{"compound": "subsurface interstitial C under the Rh(111) surface", "system": "1.8 C atoms/nm², most stable site 2.15 to 4.3 Å deep", "method": "rev-vdW-DF2", "largest displacement of a host atom [Å]": 0.14, "strain energy of the host lattice [eV]": 0.59}
{"compound": "HfCl4/Si(110):H, with each top-layer Si bonded to a single H", "system": "coverage 0.80 per nm², intact", "method": "ωB97M-V//r2SCAN+rVV10", "remark": "not checked against measurements", "adsorption energy (negative if bound) [eV]": -0.46}
{"compound": "amorphous SiO2 with 4.1 Si-CH3 groups/nm²", "system": "C atom (bonded to 3 H and C; C-C 1.50 Å) of intact adsorbed AlMe2(OiPr), coverage 0.69 per nm²", "method": "HSE06 ΔSCF on r2SCAN+rVV10 geometries", "remark": "not checked against measurements; one small patch, and a learned potential made the glass", "core-level C 1s binding-energy shift (relative to C bonded to 3 H and C in gaseous AlMe2(OiPr)) [eV]": -0.86}
{"compound": "4H-SiC:Te (P63mc, [Te] = 1.0×10²¹ cm⁻³, 2.08% of Si sites)", "system": "periodic array of neutral dopants, site beside 4 C (hexagonal), at the undoped r2SCAN lattice, site symmetry 3m, no spin-orbit coupling", "method": "LAK on r2SCAN geometries", "remark": "not checked against measurements; another form is close in energy, and other methods may prefer it", "shift of the valence band edge on doping (aligned at the host's cores) [eV]": -0.038, "spectral weight kept by the valence band edge [%]": 98, "share of the valence band edge on Te [%]": 0.6}
{"compound": "gas-phase conversion of Si(CH3)4 to CH3Si(CH3)2SiH3 via silylation by Si2H6 with release of SiH3CH3", "method": "CCSD(T)//ωB97X-D3(BJ)", "remark": "not checked against measurements", "activation enthalpy at 298 K (from separated reactants, singlet path) [kJ/mol]": 358.8}
{"compound": "CH2C(O)CH2O/Cu(111)", "method": "rev-vdW-DF2", "net Bader charge on the adsorbate [e]": -1.08, "work function change on adsorption (one adsorbate per 0.9 nm²) [eV]": -0.57, "highest harmonic wavenumber of the adsorbate [cm-1]": 3116}
{"compound": "amorphous InGaZnO4 of low density (5.24 g/cm³)", "system": "Ga atom (neighbours O at 1.81, 1.84, 1.87 and 1.90 Å; nearest metal Zn at 2.80 Å), defect-free, quenched sample 1", "method": "LAK ΔSCF on r2SCAN geometries", "remark": "not checked against measurements; a learned potential made the glass", "core-level Ga 2p binding-energy shift (relative to its element's mean in the defect-free film) [eV]": 0.45}
{"compound": "hydroxylated monoclinic HfO2(-111) with 2.3 × 10¹⁴ terminal and 2.3 × 10¹⁴ bridging OH cm⁻², after adsorbing 4.6 × 10¹⁴ HF cm⁻²", "system": "removal of one surface atom as H2O(g), 1.31 nm² cell", "method": "HSE06//r2SCAN+rVV10", "remark": "not checked against measurements; a rebuilt layer, which a real surface needn't reach; an upper bound", "removal energy (at the easiest site found, with any ligands taken from the surface) [eV]": 1.02}